## Cd2Ge3 (space group C2/m)
r²SCAN results
formation energy per atom: 0.31 eV/atom

## Sr₂ZrNbO₆ (space group I4/m)
PBEsol+DMFT results
theoretical band gap E_g: 0.00 eV